Calculated properties

Task: estimate the HSE06 hybrid DFT result for an N vacancy near the interface of pseudomorphic Al0.25Ga0.75N on GaN(0001) (6.1 Å into the Al0.25Ga0.75N from interface 1, the Ga face, (0001), of GaN against Al0.25Ga0.75N, at a site bonded to 1 Al + 3 Ga) (remark: one site in one model; one charge is only metastable; this method missed its lab check).
Answer: vertical level above valence band of GaN (charge 0 to -1) 4.00 eV, relaxation energy after the vertical transition (charge 0 to -1) 0.68 eV, vertical level above valence band of GaN (charge -1 to 0) 2.53 eV, relaxation energy after the vertical transition (charge -1 to 0) 0.78 eV and mass-weighted displacement ΔQ between the charge states (0/-1) 2.7 amu^½ Å

Task: estimate the HSE06 hybrid DFT result for a Ga vacancy near the interface of Al2O3 on GaN(0001) (0.8 Å into the GaN from interface 1 (Ga-face (0001) GaN against Al2O3), site bonded to 3 N + 1 O) (remark: one site in one model; a metastable level; a broken-symmetry spin state; this method missed its lab check).
Answer: vertical level above valence band of GaN (charge 0 to -1) 1.78 eV, relaxation energy after the vertical transition (charge 0 to -1) 0.65 eV, vertical level above valence band of GaN (charge -1 to 0) 0.43 eV, relaxation energy after the vertical transition (charge -1 to 0) 0.70 eV and mass-weighted displacement ΔQ between the charge states (0/-1) 2.1 amu^½ Å

Q: What does HSE06 hybrid DFT give for interstitial H near the Si3N4/GaN interfaces on both polar faces (in amorphous Si3N4, 0.9 Å from interface 2 with N-face GaN(000-1), bonded to 1 N in charge state +1 and to 1 Si in charge state -1) (remark: one site in one model; a metastable level; this method missed its lab check)?
A: The vertical level above valence band of GaN (charge 0 to -1) is 1.96 eV, the relaxation energy after the vertical transition (charge 0 to -1) is 0.69 eV, the vertical level above valence band of GaN (charge -1 to 0) is 0.65 eV, the relaxation energy after the vertical transition (charge -1 to 0) is 0.61 eV and the mass-weighted displacement ΔQ between the charge states (0/-1) is 2.0 amu^½ Å.